First-principles data

At the PBEsol level, TiRhCoGe [#160] ((0001) in-plane biaxial strain of +1.6%) shows a largest on-site spin moment of 1.179 μ_B, a total energy per atom referenced to zero strain of 7.018 meV per atom and a ⟨σ∥⟩ (tension positive) of 5.449 GPa.

At the r²SCAN level, Ir3Al [#140] ((001) in-plane biaxial strain of -1%) shows a strain along the (001) plane normal of 0.915 %.